DFT results

We ran rev-vdW-DF2 on one C atom filling a monovacancy 3.0 Å beneath the Mo(100) surface (C moves off-site on relaxation) (remark: this method missed its lab check on pure metals) and found that its formation energy of substitutional C at the Mo site with respect to CH₄(g) − 2 H₂(g) and Mo(s) is 3.45 eV and its E_seg (vs. equivalent site 4.6 Å deep, negative when this site is preferred) is -0.17 eV.
We ran DLPNO-CCSD(T)/CBS//B3LYP-D4 plus ωB97M-V/SMD solvation on the transformation of HF plus SiH(GeH₃)₃ into SiF(GeH₃)₃ plus H₂ under aqueous conditions (1 M undissociated species in pure water, implicit solvent only) (remark: checked against only a few measurements; the continuum hydrates HF too weakly) and found that its free-energy change ΔG from reactants to products at 25 °C is -68.4 kJ mol⁻¹.